| Crystal | Space group | System | Theory | Remark | Result |
|---|---|---|---|---|---|
| ordered Sc0.6In0.2Ga0.2N | Imm2, #44 | (0 1 0)-oriented surface, 9.0 Å film | r2SCAN+rVV10 | - | ionization potential (IP) 4.21 eV |
| Pd5AuInSb | Amm2 | - | PBEsol | - | density of states within about 0.4 eV of the Fermi energy 0.426 states/eV per atom; highest phonon frequency at q = 0 for the cell used in the calculation 194.6 cm-1; excess enthalpy over a mechanical mixture of P-6m2 Pd6InSb and P-6m2 Au6InSb -15.95 meV/atom |
| intermetallic Mo7Cr | R-3m, #166 | - | r2SCAN | - | density of states within about 0.4 eV of the Fermi energy 0.655 states/eV per atom |
| La2IrNi4Sb3 | P-4m2 | Sn substituting for Sb (4-fold site), 16.7% Sn | r2SCAN+rVV10 | - | density of states within about 0.4 eV of the Fermi energy 0.865 states/eV per atom |
| intermetallic Co2Cu5 | C2/m, #12 | (1 0 0)-oriented surface, 12.3 Å film | EAM (force field) | - | surface energy 1.81 J/m2 |
| Sr3Ga2O6 (strontium gallium oxide) | I4/mmm, #139 | (1 0 1)-oriented surface, 7.6 Å film | MS1 | - | ionization potential (IP) 5.02 eV |
| Li4Nb4SO7 | Cm | - | r2SCAN | - | average distance between O and its 6 nearest neighbours 2.162 Å; average distance between S and its 6 nearest neighbours 2.411 Å |
| TiMo3Se3Te5 | P1, #1 | neutral Ti on the Mo site (next to 1 Se and 5 Te), 24-atom cell, from the pure elements | PET-OMAD-S (machine-learned potential) | doubtful: it includes the strain energy of another functional's geometry | formation energy E_f -0.99 eV |
| CaCo2Si2 (calcium cobalt silicide) | - | (100)-oriented slab, about 10 Å thick, with Zn for the outermost Co | PBEsol | - | density of states within about 0.2 eV of the Fermi energy 0.598 states/eV per atom |
| PbSnSSe | R-3m, #166 | (10-10)-oriented surface, 6.0 Å film | r2SCAN | - | surface energy 0.30 J/m2 |
| bismuth thiobromide (BiSBr) | P21/m, #11 | nanosheet, 3 layers | LDA | - | ionization potential (IP) 6.87 eV |
| intermetallic Mg3In2Ga | Cmmm, #65 | (0 1 0)-oriented surface, 13.6 Å film | PBEsol | doubtful | density of states within about 0.2 eV of the Fermi energy 0.420 states/eV per atom |